First-principles data

Crystal  Space group  Functional  Result
Sr2FeSbO6  P21/c  PBE  calculated direct gap E_g^dir 0.69 eV
FeGeN₂  Pna2₁  r²SCAN  volume per atom 11.4 Å³/atom